DFT results

PBEsol predicts that RbZnScBr$_{6}$ (#149) has an elastic constant C33 of 15.13 GPa, an elastic constant C44 of 5.53 GPa, a Poisson's ratio (Hill average) of 0.326, a longitudinal speed of sound in a polycrystal of 2.521 km/s, a transverse speed of sound in a polycrystal of 1.282 km/s and an elastic Debye temperature of 132.4 K.
PBEsol gives Ti$_{6}$BSb$_{2}$ (#189) an elastic constant C33 of 203.6 GPa, an elastic constant C44 of 93.64 GPa, a Poisson's ratio (Hill average) of 0.249, a longitudinal speed of sound in a polycrystal of 6.312 km/s, a transverse speed of sound in a polycrystal of 3.647 km/s and an elastic Debye temperature of 476.2 K.
PBEsol gives K$_{5}$AuBi$_{2}$ (#166) an elastic constant C33 of 39.67 GPa, an elastic constant C44 of 1.74 GPa and a Poisson's ratio (Hill average) of 0.348.
PBEsol gives Ru$_{3}$Ni$_{2}$Al$_{5}$ (#123) an elastic constant C33 of 331.0 GPa, an elastic constant C44 of 118.3 GPa, a Poisson's ratio (Hill average) of 0.279, a longitudinal speed of sound in a polycrystal of 6.766 km/s, a transverse speed of sound in a polycrystal of 3.749 km/s and an elastic Debye temperature of 533.6 K.
PBEsol gives HfNb$_{3}$Zn$_{4}$ (#139) an elastic constant C33 of 203.1 GPa, an elastic constant C44 of 119.8 GPa, a Poisson's ratio (Hill average) of 0.315, a longitudinal speed of sound in a polycrystal of 4.979 km/s, a transverse speed of sound in a polycrystal of 2.586 km/s and an elastic Debye temperature of 342.5 K.
PBEsol gives Ru$_{3}$InSiGe (#139) an elastic constant C33 of 311.8 GPa, an elastic constant C44 of 58.44 GPa, a Poisson's ratio (Hill average) of 0.339, a longitudinal speed of sound in a polycrystal of 5.624 km/s, a transverse speed of sound in a polycrystal of 2.774 km/s and an elastic Debye temperature of 384.7 K.
rVV10 predicts that HfWSe2Te2 (P-6m2) has an elastic constant C33 of 54.80 GPa, an elastic constant C44 of 9.81 GPa and a Poisson's ratio (Hill average) of 0.372.
PBEsol gives MgB$_{2}$SiO$_{6}$ (#148) an elastic constant C33 of 239.6 GPa, an elastic constant C44 of 70.31 GPa, a Poisson's ratio (Hill average) of 0.233, a longitudinal speed of sound in a polycrystal of 9.602 km/s, a transverse speed of sound in a polycrystal of 5.665 km/s and an elastic Debye temperature of 925.8 K.
rev-vdW-DF2 predicts that ordered SnSe$_{1.5}$Te$_{0.5}$ (#156) has an elastic constant C33 of 24.48 GPa, an elastic constant C44 of 8.12 GPa and a Poisson's ratio (Hill average) of 0.318.
HSE06 predicts that Hf2Ti3Mn (R-3m) has an elastic constant C33 of 218.7 GPa, an elastic constant C44 of 39.25 GPa, a Poisson's ratio (Hill average) of 0.318, a longitudinal speed of sound in a polycrystal of 4.779 km/s, a transverse speed of sound in a polycrystal of 2.468 km/s and an elastic Debye temperature of 317.6 K.
BEEF-vdW predicts that LaPdP (#109) has an elastic constant C33 of 172.4 GPa, an elastic constant C44 of 31.46 GPa, a Poisson's ratio (Hill average) of 0.332, a longitudinal speed of sound in a polycrystal of 4.595 km/s, a transverse speed of sound in a polycrystal of 2.302 km/s and an elastic Debye temperature of 275.9 K.
PBEsol predicts that HfTiCu (#129) has an elastic constant C33 of 180.2 GPa, an elastic constant C44 of 76.87 GPa, a Poisson's ratio (Hill average) of 0.306, a longitudinal speed of sound in a polycrystal of 4.659 km/s, a transverse speed of sound in a polycrystal of 2.462 km/s and an elastic Debye temperature of 322.4 K.
optB88-vdW gives NaInTe2 (I-42d) an elastic constant C33 of 17.27 GPa, an elastic constant C44 of 9.84 GPa, a Poisson's ratio (Hill average) of 0.378, a longitudinal speed of sound in a polycrystal of 2.512 km/s, a transverse speed of sound in a polycrystal of 1.114 km/s and an elastic Debye temperature of 110.8 K.
PBEsol gives Ti$_{4}$CAs$_{2}$N (#164) an elastic constant C33 of 322.6 GPa, an elastic constant C44 of 164.6 GPa, a Poisson's ratio (Hill average) of 0.295, a longitudinal speed of sound in a polycrystal of 7.156 km/s, a transverse speed of sound in a polycrystal of 3.857 km/s and an elastic Debye temperature of 549.2 K.
PBEsol predicts that HgZn$_{5}$Se$_{6}$ (#156) has an elastic constant C33 of 115.8 GPa, an elastic constant C44 of 21.43 GPa, a Poisson's ratio (Hill average) of 0.322, a longitudinal speed of sound in a polycrystal of 4.000 km/s, a transverse speed of sound in a polycrystal of 2.050 km/s and an elastic Debye temperature of 239.1 K.
HSE06+D3(BJ) gives Nb2PtS4Se2 (P3m1) an elastic constant C33 of 61.33 GPa, an elastic constant C44 of 28.80 GPa and a Poisson's ratio (Hill average) of 0.224.
rVV10 gives TiMoSeTe$_{3}$ (#156) an elastic constant C33 of 47.35 GPa, an elastic constant C44 of 9.59 GPa and a Poisson's ratio (Hill average) of 0.330.
PBEsol predicts that Sr₂AuN (R-3m, No. 166) has an elastic constant C33 of 90.09 GPa, an elastic constant C44 of 29.09 GPa, a Poisson's ratio (Hill average) of 0.279, a longitudinal speed of sound in a polycrystal of 3.459 km/s, a transverse speed of sound in a polycrystal of 1.917 km/s and an elastic Debye temperature of 222.5 K.
r2SCAN+D3(BJ) gives TaMo$_{3}$S$_{4}$Se$_{2}$Te$_{2}$ (#156) an elastic constant C33 of 55.77 GPa, an elastic constant C44 of 15.56 GPa and a Poisson's ratio (Hill average) of 0.247.
B3PW91 gives Y2Se3 (R-3c) an elastic constant C33 of 87.30 GPa, an elastic constant C44 of 28.51 GPa, a Poisson's ratio (Hill average) of 0.333, a longitudinal speed of sound in a polycrystal of 4.438 km/s, a transverse speed of sound in a polycrystal of 2.220 km/s and an elastic Debye temperature of 241.7 K.
PBEsol gives Nb$_{4}$VMo (#164) an elastic constant C33 of 215.2 GPa, an elastic constant C44 of 55.09 GPa, a Drude plasma energy (mean over directions) of 6.956 eV, a Drude plasma energy (in the basal plane) of 6.905 eV, a Drude plasma energy (along c) of 7.057 eV and a resistivity times mean free path, ρλ (mean over directions) of 5.556 10⁻¹⁶ Ω m².
PBEsol predicts that In$_{4}$NP$_{2}$Sb (#115) has an elastic constant C33 of 81.16 GPa, an elastic constant C44 of 32.22 GPa, a Poisson's ratio (Hill average) of 0.334, a Vickers hardness (empirical estimate) of 3.860 GPa, a longitudinal speed of sound in a polycrystal of 4.285 km/s and a transverse speed of sound in a polycrystal of 2.139 km/s.
PBEsol gives Pd$_{3}$B$_{2}$ (#167) an elastic constant C33 of 243.8 GPa, an elastic constant C44 of 112.0 GPa, a Poisson's ratio (Hill average) of 0.356, a longitudinal speed of sound in a polycrystal of 5.419 km/s, a transverse speed of sound in a polycrystal of 2.564 km/s and an elastic Debye temperature of 378.8 K.
LDA predicts that Pb$_{2}$CaAsBr$_{2}$Cl (#123) has an elastic constant C33 of 99.15 GPa, an elastic constant C44 of 10.91 GPa, a Poisson's ratio (Hill average) of 0.315, a longitudinal speed of sound in a polycrystal of 3.396 km/s, a transverse speed of sound in a polycrystal of 1.764 km/s and an elastic Debye temperature of 190.6 K.
PBEsol gives BaCaCu2Zn2 (P-3m1) an elastic constant C33 of 38.81 GPa, an elastic constant C44 of 12.07 GPa, a Poisson's ratio (Hill average) of 0.391, a longitudinal speed of sound in a polycrystal of 3.214 km/s, a transverse speed of sound in a polycrystal of 1.362 km/s and an elastic Debye temperature of 163.2 K.
PBEsol predicts that ZrRuIrSi$_{2}$ (#119) has an elastic constant C33 of 371.6 GPa, an elastic constant C44 of 82.26 GPa, a Drude plasma energy (mean over directions) of 4.770 eV, a Drude plasma energy (in the basal plane) of 4.197 eV, a Drude plasma energy (along c) of 5.747 eV and a resistivity times mean free path, ρλ (mean over directions) of 13.61 10⁻¹⁶ Ω m².
HSE06+D3(BJ) gives Zr₂SiPTe₂ (P-4m2, No. 115) an elastic constant C33 of 68.22 GPa, an elastic constant C44 of 47.78 GPa and a Poisson's ratio (Hill average) of 0.197.
PBEsol predicts that MgAlNS (#123) has an elastic constant C33 of 239.3 GPa, an elastic constant C44 of 106.0 GPa, a Poisson's ratio (Hill average) of 0.180, a longitudinal speed of sound in a polycrystal of 9.121 km/s, a transverse speed of sound in a polycrystal of 5.695 km/s and an elastic Debye temperature of 801.9 K.
PBEsol predicts that Cd$_{2}$MnTe$_{3}$ (#186) (remark: not the ground state) has an elastic constant C33 of 67.68 GPa, an elastic constant C44 of 10.52 GPa, a largest spin moment on one atom of 4.385 μB, a Poisson's ratio (Hill average) of 0.363, a longitudinal speed of sound in a polycrystal of 3.246 km/s and a transverse speed of sound in a polycrystal of 1.506 km/s.
PBEsol gives BaMgPt2In (I-4m2) an elastic constant C33 of 133.4 GPa, an elastic constant C44 of 25.83 GPa, a Drude plasma energy (mean over directions) of 4.659 eV, a Drude plasma energy (in the basal plane) of 4.687 eV, a Drude plasma energy (along c) of 4.603 eV and a resistivity times mean free path, ρλ (mean over directions) of 15.06 10⁻¹⁶ Ω m².
HSE06 predicts that BaRu$_{2}$GeP (#107) has an elastic constant C33 of 74.00 GPa, an elastic constant C44 of 48.22 GPa, a Poisson's ratio (Hill average) of 0.200, a longitudinal speed of sound in a polycrystal of 4.558 km/s, a transverse speed of sound in a polycrystal of 2.792 km/s and an elastic Debye temperature of 336.8 K.
PBEsol gives HfTaNbC3 (P-3m1) an elastic constant C33 of 552.5 GPa, an elastic constant C44 of 251.4 GPa, a Poisson's ratio (Hill average) of 0.205, a longitudinal speed of sound in a polycrystal of 7.108 km/s, a transverse speed of sound in a polycrystal of 4.328 km/s and an elastic Debye temperature of 633.3 K.